According to HSE06, the H(i)–N(O) pair in B4 ZnO (most stable geometry for each charge state) (remark: not checked against measurements) has a ΔE^f (q = 0, hydrostatic, ΔV/V_0 = -1.5%) of 40 meV, a ΔE^f (q = 0, hydrostatic, ΔV/V_0 = +1.5%) of -40 meV, a formation energy at -2% (001) biaxial strain relative to the unstrained crystal, q = 0 of 0 meV, a formation energy at +2% (001) biaxial strain relative to the unstrained crystal, q = 0 of -12 meV, a change in defect formation energy at -1% strain under uniaxial stress along [100] for charge state 0, most favorable orientation of -14 meV and a change in defect formation energy at +1% strain under uniaxial stress along [100] for charge state 0, most favorable orientation of -28 meV. At the HSE06 level, a Mo(Si) center in 3C-SiC (most stable geometry for each charge state) (remark: not checked against measurements) shows a change in charged-state formation energy at E_F = VBM, q = +2, hydrostatic ΔV/V = -1.5% of 109 meV, a change in charged-state formation energy at E_F = VBM, q = +2, hydrostatic ΔV/V = +1.5% of -104 meV, a change in defect formation energy at -2% biaxial strain in the (001) plane, most favorable orientation, charge state +2, Fermi level at the VBM of 337 meV, a change in defect formation energy at +2% biaxial strain in the (001) plane, most favorable orientation, charge state +2, Fermi level at the VBM of 95 meV, a strain-induced shift in formation energy for the lowest-energy defect orientation, uniaxial stress along [110], -1% strain, q = +2, E_F = E_VBM of 184 meV and a strain-induced shift in formation energy for the lowest-energy defect orientation, uniaxial stress along [110], +1% strain, q = +2, E_F = E_VBM of 26 meV.